First-principles data

crystal	symmetry	method	result
La3Ni2B2N3	No. 139	r2SCAN	ε″ (interband, 0.5 eV) 24; ε″ (interband, 0.75 eV) 5.5; ε″ (interband, 1 eV) 1.8; ε″ (interband, 1.25 eV) 1.2; ε″ (interband, 1.5 eV) 4.2; ε″ (interband, 2 eV) 6.4
ZnGa4	No. 123	r2SCAN	ε″ (interband, 3 eV) 9.6; ε″ (interband, 5 eV) 2.7
Ru2NbIn	No. 123	r2SCAN	ε″ (interband, 0.5 eV) 21; ε″ (interband, 0.75 eV) 17; ε″ (interband, 1 eV) 18; ε″ (interband, 1.25 eV) 22; ε″ (interband, 1.5 eV) 26; ε″ (interband, 2 eV) 35
RhIrCu	No. 129	r2SCAN	ε″ (interband, 3 eV) 15; ε″ (interband, 5 eV) 5.6
Sr2Pd4AuBi3	No. 115	r2SCAN+rVV10	ε″ (interband, 3 eV) 7.6; ε″ (interband, 5 eV) 7.1
Zr4Co4Si7	I4/mmm	r2SCAN	ε″ (interband, 3 eV) 15; ε″ (interband, 5 eV) 12
La2NiRh2Si3	Amm2	r2SCAN	ε″ (interband, 3 eV) 12; ε″ (interband, 5 eV) 8.7
Ba2AlSn2	No. 12	r2SCAN	ε″ (interband, 3 eV) 11; ε″ (interband, 5 eV) 6.4
MgCoRu2C	No. 123	r2SCAN	ε″ (interband, 3 eV) 14; ε″ (interband, 5 eV) 8.6
Ti2BC	No. 63	r2SCAN	ε″ (interband, 3 eV) 15; ε″ (interband, 5 eV) 9.5
BaCu5GaP2	No. 123	r2SCAN	ε″ (interband, 3 eV) 9.5; ε″ (interband, 5 eV) 8.0
PaRuB4	No. 65	r2SCAN	ε″ (interband, 3 eV) 17; ε″ (interband, 5 eV) 11
Ni6AuZn5	No. 10	r2SCAN	ε″ (interband, 3 eV) 8.8; ε″ (interband, 5 eV) 6.2
BaAuZnGa2	No. 119	r2SCAN	ε″ (interband, 0.5 eV) 66; ε″ (interband, 0.75 eV) 33; ε″ (interband, 1 eV) 23; ε″ (interband, 1.25 eV) 21; ε″ (interband, 1.5 eV) 20; ε″ (interband, 2 eV) 20
Sr2PdAl3	No. 166	r2SCAN	ε″ (interband, 0.5 eV) 50; ε″ (interband, 0.75 eV) 33; ε″ (interband, 1 eV) 44; ε″ (interband, 1.25 eV) 29; ε″ (interband, 1.5 eV) 22; ε″ (interband, 2 eV) 13
Ti8C5	No. 166	r2SCAN	ε″ (interband, 3 eV) 14; ε″ (interband, 5 eV) 9.0
Mg8IrCu2	No. 12	r2SCAN	ε″ (interband, 0.5 eV) 101; ε″ (interband, 0.75 eV) 69; ε″ (interband, 1 eV) 44; ε″ (interband, 1.25 eV) 28; ε″ (interband, 1.5 eV) 20; ε″ (interband, 2 eV) 16
Ca2MgSi2	No. 127	r2SCAN	ε″ (interband, 0.5 eV) 16; ε″ (interband, 0.75 eV) 15; ε″ (interband, 1 eV) 10; ε″ (interband, 1.25 eV) 11; ε″ (interband, 1.5 eV) 17; ε″ (interband, 2 eV) 8.3
Ca2Mg3Cu	No. 194	r2SCAN	ε″ (interband, 0.5 eV) 102; ε″ (interband, 0.75 eV) 42; ε″ (interband, 1 eV) 37; ε″ (interband, 1.25 eV) 24; ε″ (interband, 1.5 eV) 17; ε″ (interband, 2 eV) 6.9
W2Co21B6	No. 225	r2SCAN	ε″ (interband, 3 eV) 19; ε″ (interband, 5 eV) 9.1
SrCaAu3	No. 63	r2SCAN	ε″ (interband, 0.5 eV) 56; ε″ (interband, 0.75 eV) 21; ε″ (interband, 1 eV) 13; ε″ (interband, 1.25 eV) 13; ε″ (interband, 1.5 eV) 18; ε″ (interband, 2 eV) 10
CaScSe2	No. 129	r2SCAN	ε″ (interband, 0.5 eV) 3.2; ε″ (interband, 0.75 eV) 2.5; ε″ (interband, 1 eV) 20; ε″ (interband, 1.25 eV) 5.9; ε″ (interband, 1.5 eV) 2.8; ε″ (interband, 2 eV) 1.0
Sr2MgNi3Sn4	P-4m2	r2SCAN	ε″ (interband, 0.5 eV) 57; ε″ (interband, 0.75 eV) 32; ε″ (interband, 1 eV) 24; ε″ (interband, 1.25 eV) 19; ε″ (interband, 1.5 eV) 15; ε″ (interband, 2 eV) 9.7
Pt5Au	No. 12	r2SCAN	ε″ (interband, 3 eV) 11; ε″ (interband, 5 eV) 4.6